First-principles data

compound, space group, case, method, remark, result
diamond cubic silicon, Fd-3m, "complex of a substitutional Al atom and F at an interstitial site (Al_Si–F_i), C1 geometry, q = 0", HSE06 at r2SCAN's lattice, -, "bond length F-Si (at the defect, 64-site cell, one k-point) 1.682 Å; bond length Al-F (at the defect, 64-site cell, one k-point) 1.795 Å"
α-quartz SiO2(0001) with 9.7 F per nm², -, surface F atom (bonded to Si; level with the surface's top heavy atom; one of 7 alike), r2SCAN+rVV10, -, bond length F-Si 1.56 Å
clean Mo(110), -, "F atom (bonded to Si) of intact adsorbed SiF4, adsorbate coverage of 0.89 per nm²", r2SCAN+rVV10, "at best metastable, as a reacted form is lower", bond length F-Si 1.59 Å; height above the adsorbate-free surface's top heavy atom 3.6 Å
4H-silicon carbide, -, "complex of a F substitutional on C and a N substitutional on C (FC–NC), 4H, q = 0, C1 defect symmetry", RPBE at r2SCAN's lattice, -, bond length F-Si (the shortest at the defect) 1.659 Å; mean distance from N to 3 Si neighbours (for the defect's N) 1.776 Å